{"compound": "CaYAu2Ge2", "space_group": "P-3m1", "method": "PBEsol", "theoretical density [g/cm^3]": 8.845, "mean NN distance [Å]": 2.744, "lattice parameter a [Å]": 4.419, "c-axis lattice parameter [Å]": 7.419, "avg. NN distance at the Au site (3 neighbors) [Å]": 2.553}
{"compound": "tetragonal FrBa2F5", "space_group": "I4/mmm", "method": "r2SCAN", "theoretical density [g/cm^3]": 5.438, "mean NN distance [Å]": 2.618, "lattice parameter a [Å]": 5.014, "c-axis lattice parameter [Å]": 14.40, "avg. NN distance at the Ba site (5 neighbors) [Å]": 2.524}
{"compound": "rhombohedral Ga5PN3Sb", "space_group": "R3m", "method": "r2SCAN", "theoretical density [g/cm^3]": 5.503, "mean NN distance [Å]": 2.059, "lattice parameter a [Å]": 3.283, "c-axis lattice parameter [Å]": 52.71, "avg. NN distance at the N site (4 neighbors) [Å]": 1.989}
{"compound": "monoclinic Hg2Ag3", "space_group": "C2/m", "method": "r2SCAN", "theoretical density [g/cm^3]": 12.59, "mean NN distance [Å]": 2.928, "lattice parameter a [Å]": 9.445, "lattice constant b [Å]": 4.166, "c-axis lattice parameter [Å]": 6.762, "∠(a, c) of the conventional cell [degrees]": 134.1, "experimental value": "Ag1.2Hg0.8 (alloy, paraschachnerite, Cmcm): density 12.98 g/cm³ (calculated from X-ray cell)"}
{"compound": "SrPbO2", "space_group": "Pmmn", "method": "r2SCAN", "theoretical density [g/cm^3]": 6.273, "mean NN distance [Å]": 2.192, "lattice parameter a [Å]": 3.742, "lattice constant b [Å]": 6.179, "c-axis lattice parameter [Å]": 7.484, "avg. NN distance at the Pb site (2 neighbors) [Å]": 2.081}
{"compound": "CoMg", "space_group": "Pm-3m", "method": "r2SCAN", "theoretical density [g/cm^3]": 4.904, "mean NN distance [Å]": 2.635, "lattice parameter a [Å]": 3.043, "avg. NN distance at the Mg site (8 neighbors) [Å]": 2.635}
{"compound": "monoclinic La6N2O2Se3S", "space_group": "Cm", "method": "r2SCAN", "theoretical density [g/cm^3]": 5.713, "mean NN distance [Å]": 2.523, "lattice parameter a [Å]": 16.21, "lattice constant b [Å]": 4.141, "c-axis lattice parameter [Å]": 10.13, "∠(a, c) of the conventional cell [degrees]": 96.21}
{"compound": "Cd2SnPbAs4", "space_group": "I-42m", "method": "r2SCAN", "theoretical density [g/cm^3]": 6.054, "mean NN distance [Å]": 2.653, "lattice parameter a [Å]": 6.140, "c-axis lattice parameter [Å]": 12.38, "avg. NN distance at the Pb site (4 neighbors) [Å]": 2.747}
{"compound": "Ti2IrSi5", "space_group": "C222", "method": "r2SCAN", "theoretical density [g/cm^3]": 6.516, "mean NN distance [Å]": 2.512, "lattice parameter a [Å]": 4.947, "lattice constant b [Å]": 8.113, "c-axis lattice parameter [Å]": 5.441, "avg. NN distance at the Si site (12 neighbors) [Å]": 2.701}
{"compound": "rhombohedral LiNiTe2", "space_group": "R-3m", "method": "r2SCAN", "theoretical density [g/cm^3]": 6.179, "mean NN distance [Å]": 2.709, "lattice parameter a [Å]": 3.806, "avg. NN distance at the Li site (6 neighbors) [Å]": 2.980}
{"compound": "trigonal KPbIrH6", "space_group": "P3m1", "method": "r2SCAN", "theoretical density [g/cm^3]": 6.206, "mean NN distance [Å]": 1.875, "lattice parameter a [Å]": 5.104, "c-axis lattice parameter [Å]": 5.272, "avg. NN distance at the K site (9 neighbors) [Å]": 2.766}
{"compound": "trigonal ordered Ti0.5Zr0.5S0.5Se1.5", "space_group": "P3m1", "method": "r2SCAN+D3(BJ)", "theoretical density [g/cm^3]": 4.885, "mean NN distance [Å]": 2.597, "lattice parameter a [Å]": 3.558, "c-axis lattice parameter [Å]": 12.65, "avg. NN distance at the Zr site (6 neighbors) [Å]": 2.672}